Crystal, Symmetry, Functional, Volume [Å³/atom]
Ca2MoRe2O12, C2/c, r²SCAN, 14
orthorhombic GeAs, Cmcm, r²SCAN, 21
wurtzite BeTe, -, r2SCAN+rVV10, 22
IrSiAs3, Pc, r²SCAN, 18
SmBiAl2Mo2O12, P21, r2SCAN+U, 11
cubic AgMgLi₂, Fm3̄m, r²SCAN, 17
monoclinic VTl₂O₃, P2₁/m, r2SCAN+U, 19
orthorhombic InPbSeI, Pmmn, r2SCAN+rVV10, 32
hexagonal GaFe₂NiTe₂, P6₃/mmc, r²SCAN, 20
tetragonal AuMg₂LiAs₂, I4̄2d, HSE06, 20
hexagonal Ta₅TmB₁₂, P6/mmm, r²SCAN, 9
cubic Al₁₆AuCu₇, Fm3̄m, r²SCAN, 16